Computed values

Q: What does r2SCAN+rVV10 give for Si-C glass (43 at.% C, balance Si, 2.589 g/cc) (remark: a learned potential made the glass; this method failed its lab check; its conductivities tend to be low)?
A: The κAF at 300 K is 1.08 W m⁻¹ K⁻¹ and the thermal diffusivity α at 300 K is 0.552 mm²/s.

Q: What does r2SCAN+rVV10 give for Si0.89P0.11O2.06 glass (remark: a learned potential made the glass; this method failed its lab check; its conductivities tend to be low)?
A: The κAF at 300 K is 0.926 W m⁻¹ K⁻¹ and the thermal diffusivity α at 300 K is 0.547 mm²/s.

Task: estimate the r2SCAN+rVV10 result for Te0.56S0.31As0.13 glass (remark: a learned potential made the glass; this method failed its lab check; its conductivities tend to be low).
Answer: κAF at 300 K 0.140 W m⁻¹ K⁻¹ and thermal diffusivity α at 300 K 0.113 mm²/s

Task: estimate the r2SCAN+rVV10 result for amorphous Ta80Hf13Si7 oxide (remark: a learned potential made the glass; this method failed its lab check; its conductivities tend to be low).
Answer: κAF at 300 K 0.670 W m⁻¹ K⁻¹ and thermal diffusivity α at 300 K 0.304 mm²/s

Task: estimate the r2SCAN+rVV10 result for Te0.62Ga0.17Sb0.15Se0.06 glass (remark: a learned potential made the glass; this method failed its lab check; its conductivities tend to be low).
Answer: κAF at 300 K 0.143 W m⁻¹ K⁻¹ and thermal diffusivity α at 300 K 0.120 mm²/s

Task: estimate the r2SCAN+rVV10 result for amorphous Si59N41 at 2.867 g/cm³ (remark: a learned potential made the glass; this method failed its lab check; its conductivities tend to be low).
Answer: κAF at 300 K 1.06 W m⁻¹ K⁻¹ and thermal diffusivity α at 300 K 0.522 mm²/s

Task: estimate the r2SCAN+rVV10 result for amorphous Si95Zr5 oxynitride with 95% N (remark: a learned potential made the glass; this method failed its lab check; its conductivities tend to be low).
Answer: κAF at 300 K 1.33 W m⁻¹ K⁻¹ and thermal diffusivity α at 300 K 0.641 mm²/s

Task: estimate the r2SCAN+rVV10 result for Y0.83Si0.17O1.58 glass (remark: a learned potential made the glass; this method failed its lab check; its conductivities tend to be low).
Answer: κAF at 300 K 0.856 W m⁻¹ K⁻¹ and thermal diffusivity α at 300 K 0.380 mm²/s